First-principles data

La2Ce2O5Se2 [I4/mmm]
functional: HSE
computed smallest direct gap: 1.64 eV
computed energy gap including spin-orbit interaction: 1.40 eV
computed smallest same-k valence-to-conduction gap with SOC: 1.40 eV

Al4NiBa [Pmma]
functional: r²SCAN
cell volume per atom: 21 Å³/atom